DFT results

According to r²SCAN, ErHfN2 (space group P63/mmc) has a theoretical density of 12.30 g cm⁻³, a formation energy with respect to competing phases of 95 meV per atom and a DOS at the Fermi level of 0.35 per eV per atom.